Calculated properties

We ran PBEsol on HSE06 geometries on an O vacancy with added H (charge +3; 2.6 Å into the amorphous Al2O3 from the interface; nearest its centre are H at 0.0 Å, O at 1.0 Å and O at 1.7 Å) in a stack of amorphous Al2O3 on amorphous InGaZn4O7 (remark: atoms' shifts narrowly missed their lab check; one small model of the interface; includes a wider rearrangement of the stack; atoms move off their sites; the passivant doesn't stay bonded at the defect) and found that its defect-induced initial-state ΔEB(O 1s) for one atom at a distance of 1.0 Å from the defect center is 1.74 eV, its defect-induced initial-state ΔEB(O 1s) for one atom at a distance of 1.7 Å from the defect center is 0.71 eV, its defect-induced initial-state ΔEB(Al 2p) for one atom at a distance of 2.3 Å from the defect center is 0.74 eV, its defect-induced initial-state ΔEB(Al 2p) for one atom at a distance of 2.4 Å from the defect center is 1.11 eV, its defect-induced initial-state ΔEB(Al 2p) for one atom at a distance of 2.6 Å from the defect center is 0.69 eV and its defect-induced initial-state ΔEB(O 1s) for one atom at a distance of 2.7 Å from the defect center is 1.53 eV. We ran r2SCAN molecular dynamics on the recoil ejection of SiCl(OH) from the surface of α-quartz SiO2(0001) with 9.7 geminal silanols per nm², then OH replaced by Cl at 0.7 per nm² (SiCl(OH) with 2 Si-O bonds to the surface given 21.83 eV of translational energy straight out along the normal, its Si starting 1.60 Å under the highest atom, single run in a 1.44 nm² cell at 0 K) and found that its ΔE_pot at 91.42 fs is 16.21 eV. When an O atom (bonded to 3 Al at 1.79 to 1.82 Å; 2.4 Å from the defect's centre; 5.0 Å into the amorphous Al2O3 from the interface) at an O vacancy (charge +2; 4.2 Å into the amorphous Al2O3 from the interface) in a stack of a-Al2O3/a-In3GaZn2O8 stack is calculated with PBEsol ΔSCF on HSE06 geometries (remark: atoms' shifts narrowly missed their lab check; one small model of the interface; includes a wider rearrangement of the stack; an unsure alignment), the ΔBE(O 1s) vs. the interior mean of defect-free amorphous Al2O3 is 0.98 eV, the O 1s initial-state shift with respect to the average binding energy in the interior of the amorphous Al2O3 without the defect is 0.91 eV and the total minus initial-state O 1s BE shift, both measured from the mean line inside the amorphous Al2O3 with the defect absent is 0.07 eV. We ran HSE06 on Nb_Hf defect near the interface between amorphous HfO2 and the amorphous SiO2 beneath it (layer: amorphous HfO2, distance from interface 2: 0.2 Å, bonded atoms: 7 O) (remark: one site in one model; a metastable level; includes a wider rearrangement of the stack; not converged with the cell's size; this method missed its lab check; includes rebonding) and found that its unrelaxed trap level (-3 → -2, initial-state geometry) above the valence band top of amorphous HfO2 is 3.04 eV, its energy gained by relaxing the defect in charge state -2 from the geometry of charge state -3 is 1.05 eV and its ΔQ (-2/-3) is 23.0 amu^½ Å. When Al-site Rh (Rh_Al) in ordered In0.25Al0.75As in No. 215 (alloy with ordered site occupancies) is calculated with DD-RSH-CAM, the shortest Rh–As bond length, q = -2 is 2.46 Å and the rhodium displacement from the lattice site in the -2 charge state is 0.22 Å. We ran optB88-vdW on rev-vdW-DF2 geometries on an ordered monolayer of the amine C12H27N (R-NH2 → RNH2*, R = dodecyl) on unfunctionalized RuAl(110) (areal density 3.19 nm⁻², 2-molecule supercell) (remark: not checked against measurements; r2SCAN+rVV10's magnetism here may be an artefact; noisy by about 0.05 eV) and found that its work function of the surface without the monolayer is 4.92 eV. We ran rev-vdW-DF2//r2SCAN+rVV10 on the etch reaction HfF4(s) + 2 NH3(g) → HfF2(NH2)2(g) + 2 HF(g) of bulk HfF4 in C2/c (remark: only r2SCAN+rVV10 has a lab check's verdict) and found that its energy change of the overall reaction per etched atom is 4.30 eV. We ran PBE0-D3(BJ)/SMD//B3LYP-D4 on the aqueous cleavage of the B-O bond of B(OH)F-OSi(OH)3 (a cluster model of borosilicate glass) by HF with HCl (3 further explicit waters, etchant at 1 mol/L, its parts already together, associative path) (remark: this method missed its lab check; in ωB97M-V/SMD it lies below a neighboring minimum, so is no barrier from that side) and found that its Gibbs free energy change from the isolated reactants to the second transition state (hydrogen transfer) at 25 °C is -3.2 kJ mol⁻¹.